Simulation summary

Y3CrO6 in R-3 was studied in r²SCAN (remark: with a line 89% as strong at 361 cm⁻¹), where its frequency of the most intense IR-active mode equals 446 1/cm.
Within r2SCAN+rVV10, La2ScSi2 in P4/mbm is found to have a density ρ of 4.96 g cm⁻³, an energy above the lowest-energy combination of other phases of 9 meV per atom, a cohesion energy of 5.22 eV per atom and a DOS(EF) of 0.60 per eV per atom.
calcium titanium trioxide (CaTiO3) in R-3c was studied in B3LYP, of the electrons alone, at long wavelengths, where its birefringence equals 0.017 and its n equals 2.272. Experimentally, CaTiO3 (Pnma) has a refractive index of 2.35 (average index). Experimentally, CaTiO3 (perovskite, Pnma) has a size of the birefringence of 0.017 (at 589 nm).
PtInGe in Cmce was studied in r2SCAN, with independent particles, where its film extinction coefficient at 193 nm equals 2.26 and its real part of the film's complex refractive index at 193 nm equals 1.42.